Simulation summary

| crystal | space group | theory | remark | direct-transition absorption onset at α = 1 × 10⁴ cm⁻¹ [eV] | calculated excess of the optical onset over the energy gap [eV] | direct-transition absorption onset at α = 10 × 10⁴ cm⁻¹ [eV] | 589 nm absorption coefficient due to k-conserving transitions [per μm] | ideal PCE at 0.5 μm absorber thickness (direct transitions only) [%] |
|---|---|---|---|---|---|---|---|---|
| C$_{14}$H$_{10}$N$_4$O$_6$ | P2$_1$/c | r2SCAN+rVV10 shifted to the HSE06 gap | - | 2.95 | 0.14 | 2.95 | 0.00 | 4.0 |
| ZnSO$_4$ | I$\bar{4}$ | r2SCAN shifted to the HSE06 gap | - | 7.41 | 0.72 | 8.17 | 0.00 | 0.0 |
| KHgInF$_6$ | P$\bar{3}$1c | r2SCAN shifted to the HSE06 gap | - | 5.66 | 0.71 | 6.56 | 0.00 | 0.0 |
| Na$_4$Pt$_3$O$_8$ | R$\bar{3}$m | r2SCAN shifted to the HSE06 gap | - | 2.94 | 0.09 | 4.19 | 0.00 | 4.2 |
| Cs$_3$TbEr$_2$Se$_6$ | C2/m | r2SCAN+rVV10 shifted to the HSE06 gap | 4f levels left out | 3.35 | 0.78 | 3.43 | 0.00 | 1.5 |
| C10H10O2S2 | C2/c | r2SCAN+rVV10 shifted to the HSE06 gap | - | 4.60 | 0.05 | 4.69 | 0.00 | 0.0 |
| C$_8$H$_{14}$N$_4$NiO$_8$ | C2/c | r2SCAN+rVV10 shifted to the HSE06 gap | - | 4.81 | 0.13 | 5.15 | 0.00 | 0.0 |
| GaAmTeO$_6$ | P$\bar{3}$1c | r2SCAN shifted to the HSE06 gap | - | 3.29 | 0.08 | 3.35 | 0.00 | 1.8 |
| KNaAmF$_6$ | P$\bar{1}$ | r2SCAN shifted to the HSE06 gap | - | 3.24 | 0.03 | 4.96 | 0.00 | 2.2 |
| C$_8$H$_{11}$N$_9$O$_5$ | P2$_1$/m | r2SCAN+rVV10 shifted to the HSE06 gap | - | 3.10 | 0.12 | 3.28 | 0.00 | 3.1 |
| MoO(PO$_4$) | P4/n | r2SCAN+U+rVV10 shifted to the HSE06 gap | - | 2.78 | 0.19 | 4.74 | 0.00 | 6.6 |
| Cr2OCl2 | Fddd | r2SCAN+U shifted to the HSE06 gap | - | 4.06 | 0.20 | 4.15 | 0.00 | 0.0 |
| InGaMo$_2$O$_8$ | P$\bar{3}$m1 | r2SCAN+U shifted to the HSE06 gap | - | 4.12 | 0.02 | 4.19 | 0.00 | 0.0 |
| Cs2Zn3Se4 | Ibam | r2SCAN+rVV10 shifted to the HSE06 gap | - | 3.41 | 0.03 | 4.26 | 0.00 | 1.6 |
| GeN4H10F6 | P21/c | r2SCAN+rVV10 shifted to the HSE06 gap | - | 7.90 | 0.91 | 9.30 | 0.00 | 0.0 |
| Na$_3$DyBi$_2$S$_6$ | C2/m | r2SCAN shifted to the HSE06 gap | 4f levels left out | 3.29 | 0.53 | 3.39 | 0.00 | 2.3 |